- (H3O)I in R3m: r²SCAN+rVV10 magnetization M 0.0 μB/atom